According to harmonic transition-state theory on rev-vdW-DF2, the reaction CCHCHCC* → CHCHC* + C2* on Al-terminated RuAl(100) (remark: this method missed its lab check on barriers) has a log10 of the forward rate constant in s⁻¹ (200 °C) of 2.8, a log10 of the forward rate constant in s⁻¹ (300 °C) of 4.7, a log10 of the forward rate constant in s⁻¹ (400 °C) of 6.1 and a log10 of the backward rate constant in s⁻¹ (300 °C, per site at unit coverages) of 8.5. At the r²SCAN + a Boltzmann size-effect model level, Heusler ScCu2In [Fm-3m] ((111) top surface, current along [10-1], single crystal with fully diffuse surfaces) (remark: not checked against measurements; its bulk resistivity comes from a calculation that missed its lab check) shows a square-wire resistivity at 295 K (5 nm wide) of 45.9 μΩ cm, a square-wire resistivity at 295 K (10 nm wide) of 29.4 μΩ cm and a square-wire resistivity at 295 K (20 nm wide) of 21.3 μΩ cm. According to HSE06 on r²SCAN geometries, a Zn atom (bonded to 5 O; to 4 O without the defect; 3.19 Å from the defect) at an O vacancy holding two H (charge 0; as two H on metals; the missing O was bonded to 1 In, 1 Ga and 1 Zn; nearest metals Zn at 2.6 Å, In at 2.6 Å, Ga at 2.7 Å, Zn at 2.9 Å and Zn at 3.2 Å) in low-density a-InGaZnO4 model with ρ = 5.53 g·cm⁻³ (remark: such values missed their lab check; a learned potential made the glass) has a quadrupole coupling C_Q of ⁶⁷Zn of 13.0 MHz. At the PBEsol ΔSCF on r²SCAN+rVV10 geometries level, a surface Zn atom (bonded to 3 O, and to Cl of the adsorbate; 1.3 Å below the adsorbate-free surface's top heavy atom; one of 2 alike) beside the adsorbed product of the step O-H* + HfCl4 → O-HfCl3* + HCl on ZnO(0001) (wurtzite, hydroxylated, 5.6 bridging OH/nm²) (areal coverage of 0.92 per square nanometer) (remark: its lab check passed, but had no case like this; the slab has an unscreened polarization field; the slab's own field lowers the top's lines by roughly 0.2 eV against the substrate's; the product may have lower forms) shows a core-level Zn 2p3/2 binding-energy shift (relative to the substrate's own line) of 0.25 eV. According to r2SCAN, non-polar orthorhombic (Pbcn) HfO2 with Ba on 3.12% of the cation sites and compensating vacancies on 1.56% of the O sites (clamped to the polar phase's (001) plane at 0% biaxial strain, in its own lowest orientation, one quasi-random Hf31BaO63 cell) (remark: not checked against measurements) has a shortest edge of the pseudocubic cell of 5.033 Å, a middle edge of the pseudocubic cell of 5.269 Å and a longest edge of the pseudocubic cell of 5.646 Å. According to a mean-field microkinetic model on r²SCAN+rVV10//rev-vdW-DF2 (worse than guessing on published processes), thermal ALD of RhSi on Si-terminated MnP-type RhSi(011) (axes b < a < c) from Rh(acac)3, then SiH4, then H2 (doses: 10 Pa for 2 s then 100 Pa for 10 s then 100 Pa for 10 s, with 5 s purges, acac: acetylacetonate) (remark: this model missed its lab check; growth from the precursor alone may be false; the model has no sink for the precursor's carbon, so any that stays limits growth; no growth of RhSi, with solid SiC favoured; that may be false, as this functional puts deposition too far uphill; not yet steady) has a net Rh growth per cycle (100 °C) of 0.00 atoms/nm² and a net Si growth per cycle (100 °C) of 0.00 atoms/nm². At the transition-state theory on optB88-vdW//r²SCAN+rVV10 level, (diisopropylamino)silane adsorbed on a full inhibitor layer of aniline (bound by aniline → C6H6N* + ½ H2; 5.4 per nm²), less one molecule per cell, on bare Cu(111) (1.48 nm² cell, gas at 10 Pa) (remark: not checked against measurements; with estimated vibrations) shows a log10 of the equilibrium fractional coverage by the intact molecule, ignoring reactions (250 °C) of -8.9. At the r²SCAN+rVV10//rev-vdW-DF2 level, CH3N(C)CHCHN(CH2)CH2 adsorbed at the Ni-terminated (100) face of δ-Ni2Si, with axes b < a < c (remark: the same calculation in rev-vdW-DF2 missed its lab check) shows a formation energy (against CH4(g), NH3(g) and H2(g)) of 8.19 eV. At the RPBE on r²SCAN+rVV10 geometries level, Sn adatom (single atom) on defect-free freestanding graphene (remark: not checked against measurements) shows a barrier to pass through the sheet from where it lands of 10.35 eV. At the LC-ωPBE-D3(BJ)/SMD//B3LYP-D4 level, the oxidation of the Si–Ge linkage in the SiGe model compound SiH2F–GeH3 with AcOOH in H2O (extra explicit H2O: 3, etchant: 1 mol/L, reaction type: multistep oxidation) (remark: this method missed its lab check; ωB97M-V's barriers for Ge and SiGe are far above those from measured etch rates) shows a Gibbs energy barrier at 25 °C (largest rise from the reactants or any minimum reached first) of 90.3 kJ/mol and a log10 of the Eyring rate per bond in s⁻¹ (25 °C, 1 mol/L of etchant) of -3.0. At the ωB97M-V//ωB97X-D3(BJ) level, WO2Cl2 + HI → WO(OH)Cl2I (addition, gas phase) shows a Eckart tunneling factor at the highest transition state (100 °C) of 2.6, a Eckart tunneling factor at the highest transition state (200 °C) of 1.8, a Eckart tunneling factor at the highest transition state (300 °C) of 1.5 and a Eckart tunneling factor at the highest transition state (400 °C) of 1.3. At the PBEsol on r²SCAN geometries level, interstitial O (1.5 Å into the amorphous HfO2 from the electrode's outer plane; nearest its centre are O at 0.0 Å, Ti at 1.9 Å and Ti at 1.9 Å) in a stack of TiN(001)/amorphous HfO2/TiN(001) with an excess of 5.2 O atoms nm⁻² (remark: atoms' shifts narrowly missed their lab check; one small model of the interface; the stack has a lower, rebuilt form; includes a wider rearrangement of the stack; atoms move off their sites) shows an initial-state Ti 2p binding-energy shift caused by the defect (one atom 1.9 Å from the defect's centre, the lower in value of 2 sorts there) of 0.17 eV, an initial-state Ti 2p binding-energy shift caused by the defect (one atom 1.9 Å from the defect's centre, the higher in value of 2 sorts there) of 0.36 eV, an initial-state Hf 4f binding-energy shift caused by the defect (one atom 2.1 Å from the defect's centre) of -0.10 eV, an initial-state N 1s binding-energy shift caused by the defect (one atom 2.3 Å from the defect's centre) of -0.61 eV, an initial-state O 1s binding-energy shift caused by the defect (one atom 2.4 Å from the defect's centre, the lower in value of 2 sorts there) of -0.69 eV and an initial-state O 1s binding-energy shift caused by the defect (one atom 2.4 Å from the defect's centre, the higher in value of 2 sorts there) of 0.32 eV. At the rev-vdW-DF2 level, the dissociation of adsorbed SiCl3 into adsorbed SiCl2 and adsorbed Cl on the Si-terminated (021) surface of C49-TiSi2 (indexed with a < c < b) shows a Cl-Si distance in the transition state (breaking bond) of 2.39 Å, a magnitude of the transition state's imaginary frequency (rigid slab) of 22 cm-1, a net Bader charge on the adsorbate in the transition state of -0.65 e and a zero-point correction to the forward barrier of -0.02 eV. At the PBEsol level, TiAl in the amorphous state (melt-and-quench method) (remark: a learned potential made the glass) shows a shortest distance from Al to the nearest Al of 2.41 Å, a shortest distance from Al to the nearest Ti of 2.51 Å and a shortest distance from Ti to the nearest Ti of 2.47 Å. At the harmonic transition-state theory on r²SCAN+rVV10//rev-vdW-DF2 level, the reaction SiH3* → SiH2* + H* on Si-terminated tetragonal WSi2(112) (remark: the same calculation in rev-vdW-DF2 missed its lab check on barriers; no saddle, as the path falls straight to the products) shows a log10 of the forward rate constant in s⁻¹ (200 °C) of 9.8, a log10 of the forward rate constant in s⁻¹ (300 °C) of 10.0, a log10 of the forward rate constant in s⁻¹ (400 °C) of 10.2 and a log10 of the backward rate constant in s⁻¹ (300 °C, per site at unit coverages) of 6.0. At the HSE06 level, the Ru_i defect in 4H-SiC (lowest-energy configuration for each charge state) (remark: not checked against measurements) shows a lowest principal value of the elastic dipole (positive if it expands the crystal) (charge +1, Fermi level at the valence band top) of 10.4 eV, a middle principal value of the elastic dipole (positive if it expands the crystal) (charge +1, Fermi level at the valence band top) of 19.6 eV and a highest principal value of the elastic dipole (positive if it expands the crystal) (charge +1, Fermi level at the valence band top) of 25.7 eV. According to r²SCAN-D4 on a saddle from the learned potential OrbMol-v2, the gas-phase oxygen transfer Ru(C2H5)Cp(CO) + N2O → RuO(C2H5)Cp(CO) + N2 (remark: not checked against measurements; DFT didn't confirm this saddle) has a transition-state electronic energy relative to the separated reactants (triplet path, step 2 of 2) of 87.5 kJ/mol. According to rev-vdW-DF2//r²SCAN+rVV10, the reaction MoO2Cl2 → MoO2Cl* + Cl* (dissociative adsorption) on bare Al(111) (1.10 nm² cell) (remark: not checked against measurements; a structure isn't fully relaxed) has a reaction energy (from the separated reactants to the product) of -2.16 eV. At the LAK on r²SCAN geometries level, an O atom (bonded to 4 In; 3.78 Å from the defect) at interstitial H (charge +1; as a hydroxyl; nearest metals In at 2.4 Å, In at 2.6 Å, In at 2.7 Å, Zn at 2.7 Å and In at 3.1 Å) in a-In–Ga–Zn–O with cation ratio In:Ga:Zn = 4:1:1 (remark: such values missed their lab check; a learned potential made the glass) shows a quadrupole coupling C_Q of ¹⁷O of -1.34 MHz. According to PBE0-D3(BJ), the gas-phase reaction [Zn(SiH3)2]2 → 2 Zn(SiH3)2 (remark: not checked against measurements) has a dissociation enthalpy at 298 K of 36.9 kJ/mol and a reaction entropy at 298 K and 1 bar of 128 J/(mol K). At the a mean-field microkinetic model on r²SCAN+rVV10//rev-vdW-DF2 (worse than guessing on published processes) level, thermal ALD of Mo on Mo(110) from Mo(N(CH3)2)4, then N2H4 (doses: 10 Pa for 2 s then 100 Pa for 10 s, with 5 s purges) (remark: this model missed its lab check; the model has no sink for the precursor's carbon, so any that stays limits growth; saturation is unsure, as dense layers rebuild the surface; no growth of Mo, with solid MoN favoured; that may be false, as this functional puts deposition too far uphill) shows a net Mo growth per cycle (400 °C) of 0.00 atoms/nm². According to PBEsol at r²SCAN's lattice, O_i-Sn_Si in alpha-quartz SiO2 (q = -2, point group C1) has a bond length O-Si (the shortest at the defect) of 1.782 Å. At the scalar-relativistic r²SCAN level, an isolated neutral Sr–Pt atom pair (lowest state found, head-on (180° c.m. scattering), c.m. energies) (remark: not checked against measurements; lacks spin-orbit coupling, which matters here) shows a distance of closest approach (at 1 eV) of 1.815 Å, a distance of closest approach (at 3 eV) of 1.751 Å, a distance of closest approach (at 10 eV) of 1.614 Å, a distance of closest approach (at 30 eV) of 1.426 Å and a distance of closest approach (at 100 eV) of 1.180 Å. At the ωB97M-V/C-PCM//B3LYP-D4 level, the transformation of HF plus SiF(OH)2(CH2SiH3) into SiH3(CH3) plus SiF2(OH)2 under aqueous conditions (in pure water, 1 M undissociated molecules, continuum solvation only) (remark: checked against only a few measurements) shows a Gibbs energy of reaction at 25 °C of -123.0 kJ/mol. At the PBEsol level, polar orthorhombic HfO2 with Ti substituting for 12.5% of the cations ((111) thin film under -2% epitaxial strain, equal biaxial, one Hf28Ti4O64 SQS supercell, single-domain, Cartesian 1 along the longest lattice vector of the polar cell, 3 along +P with fluorite as the zero of polarization) (remark: not checked against measurements) shows a piezoelectric constant e33 of -1.67 C/m², a piezoelectric constant e31 of -1.60 C/m², a piezoelectric constant e32 of -1.70 C/m², a piezoelectric constant e15 of -0.26 C/m² and a piezoelectric constant e24 of 0.86 C/m². At the HSE06 level, an O vacancy binding two H atoms in amorphous In-Ga-Zn-O (In:Ga:Zn = 3:1:1) (remark: a learned potential made the glass; not checked against measurements; the RPA puts such levels lower in energy) shows a standard deviation over sites of the transition level (+2/0) of 0.28 eV and a standard deviation over sites of the transition level (+2/0, after any downhill hop at each charge) of 0.36 eV. According to RPBE//r²SCAN+rVV10, the etch step H2O2(g) → H2O (near the surface, with no covalent bond to it) + O (on its neighbour Ge and the site's own Si), with the surface's Ge-Si parted (the first reaction of H2O2 near the Si-Ge dimer bond of (*Ge)2(*GeH)SiH) on Si0.5Ge0.5(100)-(2×1), with one H on each dimer atom (Si site, starting bonds (Å): H 1.49, Ge 2.38, Ge 2.39, Ge 2.44, cell 1.22 nm²) (remark: not checked against measurements; one random arrangement of the alloy) has an adsorption energy before reaction (negative if bound) of 0.10 eV and a reaction energy (from the separated reactants to the product) of -3.27 eV. According to HSE06, the Ge_Al defect in zinc-blende AlAs (remark: a further charge may be stable; this method missed its lab check) has a highest stable charge of 1 e and a lowest stable charge of 0.00 e. According to PBE0-D3(BJ)//ωB97X-D3(BJ), gaseous Si2H3 (name: disilenyl radical) (remark: this method's mean absolute error is over its lab check's limit) has an adiabatic electron affinity of 2.11 eV. At the r²SCAN+rVV10 level, SiMe3(NEt2) adsorbed on hydroxylated anatase TiO2(001), with 4.7 terminal OH per nm² (adsorbed without dissociation, 0.78/nm²) (remark: the real surface's reconstruction is left out; at best metastable, as a reacted form is lower in r2SCAN+rVV10) shows a shortest nonbonded distance from adsorbate N to surface Ti of 3.04 Å, a largest change in Si-N bond length on adsorption of 0.051 Å and a largest change in C-N bond length on adsorption of 0.021 Å. At the rev-vdW-DF2 level, the surface reaction Al(C2H5)3Cl* + Rh(PF3)2* ⟶ Al(C2H5)2Cl* + Rh(C2H5)(PF3)2* on the Al/Rh-terminated RhAl(110) slab (remark: this method missed its lab check; only an estimate, as no saddle converged; further bonds break past the saddle) shows an activation barrier from the separately adsorbed reactants of 1.07 eV. At the PBEsol level, the Ni_Al defect in alpha-Al2O3 [R-3c, no. 167] (net charge +1 e) shows a distance from Ni to O (the 3 nearest O) of 1.89 Å, a stretching force constant between Ni and O (the 3 nearest O) of 8.3 eV/Å², a distance from Ni to O (the 4th to 6th nearest O) of 1.90 Å and a stretching force constant between Ni and O (the 4th to 6th nearest O) of 7.1 eV/Å².